At the rSCAN level, Hf3ZrSe8 [P-3m1] (remark: doubtful: it includes the strain energy of another functional's geometry) shows an energy of mixing from HfSe2 and ZrSe2 in the P-3m1 structure of 0.352 meV/atom.

At the PBEsol level, HfZr3Se8 [P-3m1] (remark: doubtful: it includes the strain energy of another functional's geometry) shows an energy of mixing from HfSe2 and ZrSe2 in the P-3m1 structure of 0.509 meV/atom.